Task: estimate the r2SCAN result for the 4H polytype of SiC containing 10^18.1 Al dopant atoms/cm³ after 2100 °C growth in a 10^−4 bar hydrogen ambient with anion share 1 followed by annealing at 1950 °C (remark: hydrogen from H2 or its compound with the anion, whichever gives it the lower chemical potential).
Answer: common logarithm of the number of holes per cubic centimeter 17.52, log10 of the compensating charge concentration in cm⁻³ 13.34, log₁₀(solubility/cm⁻³) 20.57 and solute supersaturation Δμ -1.84 eV